Simulation summary

## conversion of surface-bound (CH₃)₂NNH₂ to surface-bound CH₃N(CH₂)NH₂ and one H adatom on Mo(110) with acac preadsorbed at an areal density of 2.3 nm⁻², 1.75 nm² cell, acac: acetylacetonate
optB88-vdW//rev-vdW-DF2 results
remark: the same calculation in rev-vdW-DF2 missed its lab check on clean surfaces' barriers; the layer has a lower arrangement that the search missed; any barrier to entering the layer is left out
transition-state energy referenced to the vapor-phase reactant: -0.62 eV